Computed values

crystal	case	theory	remark	initial-state contribution to the In 1s binding energy shift from the average over In atoms in the defect-free film [eV]	initial-state ΔBE(In 1s) vs. the same atom without the defect [eV]
a-InGaZnO$_{4}$	In atom (bonded to 5 O; 3.81 Å from the defect) at an O vacancy holding one H (charge -1; as H on metal; the missing O was bonded to 1 In, 1 Ga and 1 Zn; nearest metals In at 1.5 Å, Ga at 1.6 Å, Ga at 2.6 Å, Ga at 3.5 Å and Ga at 3.6 Å)	DFT (r2SCAN)	not checked against measurements; a learned potential made the glass; the structure isn't a minimum in HSE06; metals trap two of the electrons, and in HSE06 such forms are almost never as stable as charge +1; without the cell's charged background, about 0.2 eV higher per unit of positive charge; with the core hole its sign may differ	0.10	0.01